Compound  System  Functional  Remark  Result
OH-terminated α-cristobalite SiO₂(101) with 4.9 OH nm⁻² as single silanols  reaction O-AlH2(NEtMe2)* + H2O → O-AlH(OH)(NEtMe2)* + H2 (co-reactant's ligand exchange; following O-H* + AlH3(NEtMe2) → O-AlH2(NEtMe2)* + H2; the grafted Al is bonded to one O of the surface), simulation cell of area 1.63 nm²  transition-state theory on RPBE//r²SCAN+rVV10  r2SCAN+rVV10 missed its lab check on barriers  log10 of the reaction rate per free site (s⁻¹) from the gas phase at 1 Torr and 100 °C -4.0; log10 of the reaction rate per free site (s⁻¹) from the gas phase at 1 Torr and 200 °C -2.9; log10 of the reaction rate per free site (s⁻¹) from the gas phase at 1 Torr and 300 °C -2.1; log10 of the reaction rate per free site (s⁻¹) from the gas phase at 1 Torr and 400 °C -1.6; lg(k/s⁻¹) for passage over the barrier from the adsorbed state at 100 °C 2.3; lg(k/s⁻¹) for passage over the barrier from the adsorbed state at 200 °C 4.3
Ge(111) with a single hydrogen atom chemisorbed on each first-layer germanium atom  etch step Br2(g) → Br (on a further Ge) + Br (on the site's own Ge), with the surface's Ge-Ge and Ge-Ge (the named bond) parted, and Ge-H formed (the first reaction of Br2 near the Ge-Ge back bond of (*Ge)3GeH), in-plane cell area of 1.25 nm²  transition-state theory on HSE06-D3(BJ)//r²SCAN+rVV10  r2SCAN+rVV10 missed its lab check on barriers; a lower path may exist; another bond may react more easily  log10 of the reaction rate per free site in s⁻¹ from the gas phase at 1 Torr and 25 °C -4.8; log10 of the reaction rate per free site in s⁻¹ from the gas phase at 1 Torr and 250 °C -1.4; log10 of the reaction rate per free site in s⁻¹ from the gas phase at 1 Torr and 600 °C 0.5; log10 of the rate constant in s⁻¹ for passage from the adsorbed state through the TS at 25 °C -1.1; log10 of the rate constant in s⁻¹ for passage from the adsorbed state through the TS at 250 °C 5.1; log10 of the rate constant in s⁻¹ for passage from the adsorbed state through the TS at 600 °C 8.5